Ge₅Sn₇ (#8) by r2SCAN => electronic DOS in a window of about ±0.4 eV centered on the Fermi energy 0.105 states/eV per atom
MoTi₃Nb₂N₆ (#123) by LDA => electronic DOS in a window of about ±0.4 eV centered on the Fermi energy 0.518 states/eV per atom